When Sn3Ag5Sr2 (Ibam) is calculated with r2SCAN meta-GGA, the volume per atom is 24.9 Å³/atom. We ran HSE06 hybrid DFT on Sr5Tl4O7 (C2/m) and found that its volume per atom is 20.4 Å³/atom. We ran r²SCAN+U on Ti2BiNaO6 (Pmc21) and found that its volume per atom is 11.6 Å³/atom. We ran r2SCAN meta-GGA on τ1-Al3Fe3Si2 and found that its volume per atom is 12.3 Å³/atom.